Simulation summary

At the DFT (r2SCAN) level, Ca6TaO8 [Fm-3m, No. 225] shows a principal component of the electric field gradient at the calcium site of 2.75 ×10²¹ V/m², an asymmetry parameter of the electric field gradient at Ca of 0.19, a magnitude of e²qQ/h at the Ca site of 2.72 MHz, a highest nuclear quadrupole resonance frequency of calcium of 0.580 MHz and a principal component of the electric field gradient at the tantalum site of 0.00 ×10²¹ V/m². At the r²SCAN+U level, Li2TiV3O8 [R-3m] shows a reflectance (λ = 450 nm) of 12 %, a reflectance (λ = 550 nm) of 13 %, a reflectance (λ = 633 nm) of 8 % and a reflectance (λ = 650 nm) of 9 %. At the r²SCAN+rVV10 level, La2AuSe [Cmcm] shows a n(Se 4p) per atom summed over filled states of 4.4 and a selenium 4p band centre (filled states only, Fermi level at zero) of -4.29 eV. At the r²SCAN+U+rVV10 level, K2Cu(C2O4)2·4H2O [P2_1/c, No. 14] shows a net magnetization of 0.0 μB per atom. According to r²SCAN+rVV10, 155Gd Mössbauer spectroscopy of RbGdMnSe3 [Cmcm, No. 63] has a Gd IS (vs. SmPd3 source) of 0.52 mm/s, an eQV_zz(Gd) of 3.12 mm/s, a principal component of the electric field gradient at the gadolinium site of 7.08 ×10²¹ V/m² and an asymmetry parameter of the electric field gradient at Gd of 0.42. At the DFT (r2SCAN) level, Nb7Pt [R-3m, No. 166] shows a shortest Nb–Pt distance of 2.71 Å and a nearest-neighbour Nb–Nb distance of 2.79 Å. According to r²SCAN+U shifted to the HSE06 gap, K2VH2F8 [P2_1/c, No. 14] has a refractive index at 589 nm for light polarized along b of 1.43, a refractive index at 6° from [001] at a wavelength of 589 nm of 1.46 and a refractive index n for 589 nm light polarised nearly normal to the b–c plane of 1.48. At the DFT (r2SCAN) level, NbPdCu [P-6m2, No. 187] shows a resistivity–mean free path product along the worst axis of 8.26 ×10⁻¹⁶ Ω m². At the DFT (r2SCAN) level, Nb3GeC [Cmcm, No. 63] shows a perceptual lightness L* of 78, a CIE 1976 a* coordinate of 1, a color parameter b* of 4 and a chroma C* of 4. According to DFT (r2SCAN), Sc3Rh2In4 [P-6] has a reflectance (λ = 450 nm) of 49 %, a reflectance (λ = 550 nm) of 51 %, a reflectance (λ = 633 nm) of 51 % and a reflectance (λ = 650 nm) of 52 %. According to DFT (r2SCAN), MgVIr2 [P4/mmm, No. 123] has a size of the spin moment per vanadium atom with spin-orbit interaction included of 0.61 μ_B and a net spin magnetic moment including spin–orbit interaction of 0.65 μB per formula unit. At the DFT (r2SCAN) level, Ba2Pt4CuGe3 [P-4m2, No. 115] shows an ω_p of 4.29 eV, a square root of the mean-square Fermi velocity of 5.34 ×10⁵ m/s, a product of electrical resistivity ρ and carrier mean free path λ of 14.7 ×10⁻¹⁶ Ω m², a ħω_p,min of 3.02 eV, a maximum Drude plasma frequency of 4.80 eV and a ρ_0λ along the best axis of 11.7 ×10⁻¹⁶ Ω m².